Simulation summary

tetragonal ordered Mg0.6Zn0.4O [I4/mmm, #139] was studied in PET-MAD-S 1.6+D3(BJ) (machine-learned potential), where its mean lattice thermal conductivity at 300 K equals 16.07 W/(m K), its lattice thermal conductivity across the c axis at 300 K equals 18.60 W/(m K) and its mean lattice thermal conductivity at 300 K with a single isotope of each element equals 16.54 W/(m K). Within PET-OMat-S (machine-learned potential), B3As2Sb [I-4m2] is found to have a mean lattice thermal conductivity at 300 K of 255.5 W/(m K), a lattice thermal conductivity across the c axis at 300 K of 313.3 W/(m K) and a mean lattice thermal conductivity at 300 K with a single isotope of each element of 305.7 W/(m K).